First-principles data

r2SCAN meta-GGA predicts that Ni replacing Si at the (110) twin boundary in NiSi with the MnP structure (substituting for Si 3.3 Å from the boundary plane, one antisite atom per 0.68 nm²) (remark: not checked against measurements) has an E_seg relative to a substitutional site in bulk NiSi (negative if bound) of -0.15 eV.